Crystal & Space group & Case & Theory & Remark & Result & experiment \\
\hline
WRuIr₂O₈ & Cmmm & neutral oxygen vacancy (V_O) (next to 1 Ir, 1 Ru and 1 W), 24 atoms per supercell & PBE & - & mean density of states in a window of roughly ±0.4 eV centred on E_F 0.353 states/eV per atom & - \\
SiGe & Pmma & - & PBE & - & mean atomic volume 22.1 A^3/atom & - \\
(100) Sr₂HfSnO₆ surface & I4/m & film thickness 8.7 Å & r²SCAN & - & E_vac − E_VBM 6.23 eV & - \\
In₃GaTe₂Se₂ & P3m1 & indium-site lead (Pb_In) (next to 1 In and 3 Se), 1 in every 12 substituted & PBE+D3(BJ) & - & unit-cell edge length a 4.136 angstrom; unit-cell edge length c 16.93 angstrom; mean distance between the dopant and its 4 nearest neighbours 2.880 angstrom; per-atom volume change ΔV/V_0 0.921 % & - \\
TaNbN₂ & - & (101̄0)-oriented film, roughly 10 Å in thickness, outermost N sites occupied by C & PBEsol & - & mean density of states in a window of roughly ±0.2 eV centred on E_F 0.376 states/eV per atom & - \\
(100) Cd₂ZnS₃ surface & C2 & film thickness 12.0 Å & r²SCAN & - & E_vac − E_VBM 6.29 eV & - \\
In₄Sc₄Cd₄O₁₅N & R3m & - & r²SCAN & - & calculated largest eigenvalue gap in the neighborhood of the Fermi level 1.325 eV; calculated HOMO-LUMO gap 1.325 eV & - \\
TiNbAlC & P-3m1 & neutral Ti vacancy, 32-atom cell & PBE & - & mean density of states in a window of roughly ±0.4 eV centred on E_F 0.523 states/eV per atom & - \\
(100) LuZrSb surface & I4/mmm & film thickness 4.3 Å & PBE & - & work function φ 3.68 eV & - \\
tetragonal WSi2 & I4/mmm & Ti substituting for W, under +2% of biaxial strain in the (001) plane, 1 in 9 & PBEsol & - & mean density of states in a window of roughly ±0.4 eV centred on E_F 0.214 states/eV per atom & - \\
K₂Mg₂SbAs & Imma & - & PBEsol & - & enthalpy of formation -0.63 eV/atom & - \\
Ga₂SbP & P4̄m2 & - & PBEsol+D3 & - & mean atomic volume 24.1 A^3/atom & - \\
Ca₂WSeO₈ & I4̄ & - & PBE & - & shear sound speed (polycrystalline) 2.623 km s⁻¹; Debye characteristic temperature from elastic data 368.7 K & - \\
VCl3 & - & Mg substituting for V in a sheet, 12.5% Mg & PBE & - & work function φ 5.91 eV & - \\
Ge₅SiN₈ & I4̄ & neutral silicon-on-germanium antisite (Si_Ge) (site 1 of 2), 28 atoms per supercell & HSE06@PBE & - & calculated largest eigenvalue gap in the neighborhood of the Fermi level 3.987 eV; calculated HOMO-LUMO gap 3.987 eV & - \\
Hf₂SSe₂Te & P3m1 & tellurium-site arsenic (As_Te), 1 in every 4 substituted & PET-MAD-S 1.6 (machine-learned potential) & doubtful: it includes the strain energy of another functional's geometry & energy of substitution 1.08 eV & - \\
(001) alpha-cristobalite germanium(IV) oxide surface & P4₁2₁2 & film thickness 9.1 Å & PBE+D3(BJ) & - & electron affinity (EA) 6.14 eV & - \\
gallium(III) antimonide-I & - & neutral gallium vacancy (V_Ga), 32 atoms per supercell & PBE+D3 & - & total magnetization of the cell 0.950 μ_B; largest local magnetic moment (spin contribution) 0.109 μ_B & - \\
NbGe₂ (niobium digermanide) & I4/mmm & (001) slab, film thickness 8.5 Å & r²SCAN & doubtful: it includes the strain energy of another functional's geometry & γ_surf 1.24 J m-2 & - \\
(010) HfTiSi₂ surface & Pmc2₁ & film thickness 15.4 Å & RPBE & - & work function φ 3.52 eV & - \\
(111) L12 PtAu₃ surface & Pm3̄m & film thickness 9.3 Å & EAM (force field) & - & γ_surf 0.59 J m-2 & - \\
(101̄0) wurtzite gallium monoarsenide surface & P6₃mc & film thickness 3.5 Å & optB88-vdW & - & electron affinity (EA) 3.75 eV & GaAs (F-43m): electron affinity 4.07 eV (p-type) \\
(0001) CoIr₂ surface & P3̄m1 & film thickness 19.1 Å & RPBE & - & mean density of states in a window of roughly ±0.2 eV centred on E_F 1.250 states/eV per atom; spin polarisation near the Fermi level -13.35 %; largest local magnetic moment (spin contribution) 1.609 μ_B & - \\
ZrSn₂S₆ & C2/m & isolated sheet, 1L nanosheet & LDA & - & E_vac − E_VBM 6.73 eV & - \\